## iron nickel phosphide (Fe3NiP2) (Pmc2_1)
r2SCAN results
density: 7.29 g/cm³
energy above competing phases: 57 meV/atom
cohesive energy: 4.56 eV/atom
states at Fermi level: 0.39 per eV per atom

## indium tin telluride (InSnTe) (R-3m)
r2SCAN results
density: 5.39 g/cm³
energy above competing phases: 14 meV/atom
cohesive energy: 2.95 eV/atom

## InGe2Sb (I-42d)
r2SCAN+rVV10 results
density: 5.51 g/cm³
energy above competing phases: 177 meV/atom
cohesive energy: 3.31 eV/atom
states at Fermi level: 0.01 per eV per atom

## ordered Rb0.25Na0.75Ag2 (P3m1)
r2SCAN results
density: 6.38 g/cm³
energy above competing phases: 49 meV/atom
cohesive energy: 2.25 eV/atom
states at Fermi level: 0.28 per eV per atom

## magnesium beryllium telluride (MgBeTe2) (I-42d)
r2SCAN results
density: 4.32 g/cm³
energy above competing phases: 39 meV/atom
cohesive energy: 3.24 eV/atom

## wurtzite-derived zinc silicon nitride
r2SCAN+D4 results
density: 4.95 g/cm³
energy above competing phases: -213 meV/atom

## barium zinc germanide (Ba2Zn6Ge3) (P-62m)
r2SCAN results
density: 6.22 g/cm³
energy above competing phases: 39 meV/atom
cohesive energy: 2.59 eV/atom
states at Fermi level: 0.23 per eV per atom

## zinc chromium fluoride (ZnCrF6) (R-3)
r2SCAN+U results
density: 4.02 g/cm³
energy above competing phases: -33 meV/atom

## Ag2GeTeS2 (Imm2)
r2SCAN results
density: 5.26 g/cm³
energy above competing phases: 25 meV/atom
cohesive energy: 3.19 eV/atom

## MgZr2 (R-3m)
optB86b-vdW results
density: 4.98 g/cm³
energy above competing phases: 58 meV/atom
states at Fermi level: 0.62 per eV per atom

## Cu2MgSiSe4 (Pmn2_1)
r2SCAN results
density: 4.69 g/cm³
energy above competing phases: 13 meV/atom
cohesive energy: 3.68 eV/atom
expt.: density = 4.676 g/cm³ (orthorhombic, single crystal, calculated from X-ray cell)

## TmAsSe (P4/nmm)
r2SCAN+rVV10 results
density: 8.49 g/cm³
energy above competing phases: 12 meV/atom
states at Fermi level: 0.12 per eV per atom